ScCu$_{4}$In (space group F$\bar{4}$3m), uniaxial strain ∥ [001]: +2.4%
functional: HSE03
frequency of the lowest Γ-point optical mode (negative values denote imaginary frequencies): 97.14 cm^-1

Y2C3N6 (space group C2/m)
functional: PET-OMAD-S (machine-learned potential)
frequency of the lowest Γ-point optical mode (negative values denote imaginary frequencies): 106.8 cm^-1

Zn2CdS2Se (space group Cmc21)
functional: DFT-PBEsol
frequency of the lowest Γ-point optical mode (negative values denote imaginary frequencies): 49.21 cm^-1
mean electronic dielectric constant ε$_{∞}$: 6.557
polarization-averaged long-wavelength refractive index: 2.561

LaNi$_{2}$BiC (space group Cmcm)
functional: MACE-MPA-0 (machine-learned potential)
frequency of the lowest Γ-point optical mode (negative values denote imaginary frequencies): 42.25 cm^-1

ZrCu$_{2}$Ni$_{2}$Ga (space group Imm2), under biaxial strain of +0.5% in the (001) plane
functional: PET-OMat-S (machine-learned potential)
frequency of the lowest Γ-point optical mode (negative values denote imaginary frequencies): 55.01 cm^-1

skippenite (Bi$_{2}$Se$_{2}$Te) (space group R$\bar{3}$m), under biaxial strain of -0.75% in the (0001) plane
functional: r2SCAN+D3(BJ)
frequency of the lowest Γ-point optical mode (negative values denote imaginary frequencies): 42.23 cm^-1

yavapaiite-type BaZrP$_{2}$O$_{8}$
functional: r2SCAN+D3(BJ)
frequency of the lowest Γ-point optical mode (negative values denote imaginary frequencies): 43.04 cm^-1
mean electronic dielectric constant ε$_{∞}$: 2.911
polarization-averaged long-wavelength refractive index: 1.706

Nb$_{2}$AuC (space group P6$_{3}$/mmc)
functional: DFT-PBEsol
frequency of the lowest Γ-point optical mode (negative values denote imaginary frequencies): 58.84 cm^-1

TiPdZnAl (space group F$\bar{4}$3m)
functional: HSE03+SOC
frequency of the lowest Γ-point optical mode (negative values denote imaginary frequencies): 117.7 cm^-1

CdAlSbSe (space group R3m), under biaxial strain of -1% in the (0001) plane
functional: optB88-vdW
frequency of the lowest Γ-point optical mode (negative values denote imaginary frequencies): 42.12 cm^-1

CuSc4AlTe8 (space group P-42m), on the lattice of CuIn4AlTe8
functional: DFT-r2SCAN
frequency of the lowest Γ-point optical mode (negative values denote imaginary frequencies): 16.30 cm^-1

Rb3AuI2 (space group I4/mmm)
functional: PET-MAD-S 1.6 (machine-learned potential)
frequency of the lowest Γ-point optical mode (negative values denote imaginary frequencies): 17.60 cm^-1